Q: What does HSE06 + spin-orbit coupling give for Al0.625Ga0.375As/GaAs on GaAs(001)?
A: The band offset CBM(GaAs) − CBM(Al₀.₆₂₅Ga₀.₃₇₅As) is -0.289 eV, the band offset VBM(Al₀.₆₂₅Ga₀.₃₇₅As) − VBM(GaAs) is -0.361 eV, the calculated bandgap of Al₀.₆₂₅Ga₀.₃₇₅As is 1.955 eV and the calculated bandgap of GaAs is 1.304 eV.

Q: What does HSE06 + spin-orbit coupling give for In₀.₃₇₅Al₀.₆₂₅As₀.₁₈₇₅P₀.₈₁₂₅/In₀.₅Al₀.₅P, strained to GaAs (001)?
A: The band offset CBM(In₀.₅Al₀.₅P) − CBM(In₀.₃₇₅Al₀.₆₂₅As₀.₁₈₇₅P₀.₈₁₂₅) is 0.030 eV, the band offset VBM(In₀.₃₇₅Al₀.₆₂₅As₀.₁₈₇₅P₀.₈₁₂₅) − VBM(In₀.₅Al₀.₅P) is 0.085 eV, the calculated bandgap of In₀.₃₇₅Al₀.₆₂₅As₀.₁₈₇₅P₀.₈₁₂₅ is 2.085 eV and the calculated bandgap of In₀.₅Al₀.₅P is 2.199 eV.

Task: estimate the r2SCAN+rVV10 result for Ba₂NF(0001) (R3̄m) covered by Ta₅Si₃(110) (I4/mcm) (remark: this method failed a lab check: work of separation).
Answer: work of separation 1.41 J/m2

Task: estimate the r²SCAN result for largely disordered AuLu/amorphous ZrO₂, interfacial oxygen 2 nm⁻² (remark: a learned potential made the glass; this method failed its lab check).
Answer: Φ_m,eff 3.429 eV

Task: estimate the r2SCAN with HSE06 band edges result for InGaP₂(110) covered by CoAl (remark: this method failed a lab check: a barrier's change between two contacts on one III–V crystal; this method failed a lab check: a barrier's change between two nitrides or other such compounds on Si or Ge).
Answer: n-type SBH 0.66 eV and p-type SBH 1.07 eV

Task: estimate the r2SCAN+rVV10 with HSE06 band edges result for MgF₂(100) with a Pd(001) overlayer.
Answer: n-type SBH 3.13 eV

Task: estimate the r2SCAN+rVV10 result for P42/nmc HfO2(101) on monolayer MoTe2 (remark: it rests on a soft mode; an idealized interface; this method failed its lab check).
Answer: relaxed-ion A/C of the interface 4.9 m²/F and interface contribution to EOT (relaxed ions) 1.7 angstrom

Task: estimate the r²SCAN result for CoSi/amorphous HfO₂ (remark: a learned potential made the glass).
Answer: separated-electrode WF 4.564 eV and W_sep (unrelaxed) 1.492 J/m2